DFT-HSE06 gives Br5 K1 Sn2 (I4/mcm) a computed least direct gap of 3.15 eV.

DFT-HSE06 gives Li4 P2 Se6 (P-31m) a computed band gap of 2.3 eV.

r2SCAN+rVV10 gives I2 V1 (R-3m) an energy of formation of -0.9 eV/atom. Experimentally, I2 V1 (CdI2 type, P-3m1) has a formation enthalpy of -63 kcal/mol, or -0.911 eV/atom (298 K).

DFT-r2SCAN predicts that B3 Ga2 La1 O9 (P321) has an energy of formation of -2.7 eV/atom.

DFT-r2SCAN gives LiNbSe2 (P31m) an energy of formation of -1.2 eV/atom.

r2SCAN+rVV10 predicts that Hf1 O6 Ti2 (P42/mnm) has a density of 6.20 g/cm³, an energy above competing phases of 42 meV/atom and a cohesive energy of 7.23 eV/atom.

DFT-r2SCAN predicts that Cu9 O8 (P-1) has a density of 5.71 g/cm³, an energy above competing phases of 48 meV/atom and a cohesive energy of 4.07 eV/atom.

DFT-r2SCAN predicts that Cd1 O5 Sb1 Tl3 (C2/m) has an electronic permittivity by r2SCAN of 5.67.

DFT-HSE06 predicts that Cs1 Cu3 S2 (P-3m1) has a computed least direct gap of 2.88 eV.

DFT-PBEsol gives C15 CeOs2 a log10 of the Kondo temperature in K of 4.0, a share of the time for which Ce's 4f shell is empty, in the Kondo model of 45 % and a mean strength of the 4f shell's mixing over the 3 eV below the Fermi level of 224 meV.

r2SCAN+rVV10 gives Bi1 Ca1 Li1 (F-43m) an energy of formation of -0.8 eV/atom.

DFT-PBE predicts that TiVCl6 (Fdd2) has a largest atomic moment of 2.06 μB, a magnetisation of 0.17 T and a lead of parallel spins over the best other order of 18 meV per magnetic atom.

r2SCAN+U gives Ba1 Fe2 Nd2 O7 (P42/mnm) an energy to give off O2 of 6.62 eV per molecule and a mass that the first step gives off as O2 of 7.4 %.

DFT-PBE predicts that LuRuB4 (Cmmm) has a volume of 10 Å³/atom.

DFT-r2SCAN predicts that Cu3 K1 O6 Pt1 (R-3m) has an energy of formation of -0.9 eV/atom.

DFT-r2SCAN predicts that Mg1 Ru4 Sn3 (R-3m) has an energy of formation of -0.2 eV/atom.